| Crystal | System | Theory | Remark | Nuclear quadrupole coupling constant C_Q of ⁶⁷Zn [MHz] |
|---|---|---|---|---|
| amorphous In-Zn-O with In:Zn = 5:1 | Zn atom (bonded to 4 O at 1.92 to 2.05 Å), non-defective cell, melt-quench realization 1 | HSE06 on r2SCAN geometries | such values missed their lab check; a learned potential made the glass | 20.3 |